Computed values

Cu₃Ga (space group Fm3̄m) by HSE06 -> calculated VBM–CBM gap 0.0 eV
Au₂SSnTe₂ (space group P3m1) by PET-MAD-S 1.6 (machine-learned potential) (remark: without LO-TO splitting) -> highest-frequency Γ mode without LO–TO splitting 178 1/cm
AsBiMg₂Na₂ (space group P4mm) by PET-OMat-S (machine-learned potential) -> incompressibility 27 GPa
ordered Mg₀.₂₅Cd₀.₂₅Zn₀.₅Te (space group R3m) by PBEsol -> incompressibility 43 GPa
ordered Ga₀.₅Al₀.₅P (space group R3m), +0.75% isotropic strain within the (0001) plane by N12 -> strain energy Es 1.303 meV per atom, average in-plane normal stress (+ tensile, − compressive) 1.513 GPa
CuMgRuZr (space group P4mm) by PBEsol -> minimum optical phonon frequency ω_min at the Γ point (imaginary modes negative) 129.0 1/cm, ρph(300 K) in the ab plane 28.50 μΩ cm, c-axis ρe-ph at 300 K 23.32 μΩ cm, λe-ph 0.432, average distance an electron travels between collisions at 300 K 5.003 nm
MgO₆TeZr (space group P312), +2% isotropic strain within the (112̄0) plane by TM -> volume per atom 12 Å3/atom
In₇P₆Sb (space group R3m) by GFN1-xTB (tight binding) -> volume per atom 27 Å3/atom